Simulation summary

oxygen vacancy (V_O) in amorphous InGaZnO4 quenched at 3 K/ps, 168-atom sample no. 4, Fermi level at the conduction band minimum, against ½O2 by DD-PBE0 (remark: a learned potential made the glass; not checked against measurements) -> E_form,min + E_mig (long-range), charge +2 4.72 eV